Q: What does DFT (PBE) give for 8H-CSi (-1.6% [1-100] uniaxial strain)?
A: The hole mass (harmonic mean over directions) is 0.641 m_e, the energy relative to the unstrained cell is 3.930 meV/atom and the uniaxial stress, positive in tension is -7.446 GPa.
In experiments on unstrained CSi (phase not stated), the hole mass is 1 m_e (mean value).

Task: estimate the PBE+D4 result for a freestanding sheet of GaTe (ε_biax = +3% in plane).
Answer: ionization potential 5.23 eV

Q: What does DFT (PBEsol) give for AlB2-type B2Zr (+3.6% [11-20] uniaxial strain)?
A: The computed band gap is 0.00 eV.

Q: What does PET-OMAD-S (machine-learned potential) give for HfN8Nb7 [Cmmm, no. 65]?
A: The shear modulus (Hill average) is 136.3 GPa, the Young's modulus (Hill average) is 354.8 GPa, the Poisson's ratio (Hill average) is 0.301, the longitudinal speed of sound in a polycrystal is 7.216 km/s, the transverse speed of sound in a polycrystal is 3.850 km/s and the elastic Debye temperature is 582.6 K.

Task: estimate the DFT (LDA) result for ordered PtS0.5Se1.5 [Cm, no. 8].
Answer: volume 18.8 Å³ per atom

Q: What does DFT (r2SCAN) give for ordered Mg0.375Zn0.625Te [Pmm2, no. 25] (Pmm2 ordered phase, 54% dissimilar pairs)?
A: The hole mass (harmonic mean over directions) is 0.307 m_e.

Task: estimate the PET-MAD-S 1.6 (machine-learned potential) result for Al2CS [R-3m, no. 166].
Answer: lowest optical phonon at the zone centre (negative if imaginary) 106.9 cm⁻¹

Q: What does DFT (PBE) give for ordered W0.75Mo0.25Se2 [Imm2, no. 44] (-2.25% biaxial strain in (010), no Poisson relaxation) (remark: doubtful)?
A: The hole mass (harmonic mean over directions) is 0.933 m_e.

Q: What does PET-MAD-S 1.6 (machine-learned potential) give for Pb2SeTe [P3m1]?
A: The volume is 40.5 Å³ per atom.

Task: estimate the DFT (PBEsol) result for AlB2-type ScZn2 (pressure: 3 GPa) (remark: without LO-TO splitting).
Answer: highest zone-center phonon frequency 238 cm⁻¹

Task: estimate the PBE+D2 result for Al2S3 [R-3c, no. 167] (+3% biaxial strain in (0001), no Poisson relaxation).
Answer: computed band gap 2.28 eV
Experimentally, unstrained Al2S3 (P61) has a band gap of 4.1 eV.

Q: What does DFT (PBEsol) give for ordered Sr0.5Ca0.5Ni2As2 [C2/m, no. 12] (+2% [100] uniaxial strain)?
A: The volume is 16.8 Å³ per atom.

Task: estimate the DFT (PBE) result for Ge3SSe2 [Immm, no. 71].
Answer: lattice constant a 3.950 Å, lattice constant b 5.596 Å, lattice constant c 11.85 Å, density 5.171 g/cm³ and mean distance to the nearest neighbour 2.768 Å

Q: What does DFT (PBEsol) give for B2Mo5Si [I4/mcm, no. 140] (pressure: 5 GPa)?
A: The density of states within about 0.4 eV of the Fermi level is 0.610 states/eV per atom.

Task: estimate the DFT (LDA) result for HgMg2Te6Zn3 [P3m1, no. 156].
Answer: computed smallest direct gap 0.442 eV

Q: What does DFT (LDA) give for RuSe2 [Pnnm, no. 58] (-2.4% [010] uniaxial strain)?
A: The computed smallest direct gap is 1.167 eV.